DFT results

ordered FrBr0.8Cl0.2 [Immm] was studied in HSE06, where its calculated least direct gap equals 5.01 eV, its calculated band gap with spin-orbit coupling equals 4.79 eV and its calculated least direct gap with spin-orbit coupling equals 4.90 eV. CrRe2O8 [C2/m] was studied in r²SCAN+U+rVV10, where its volume equals 13 Å³ per atom.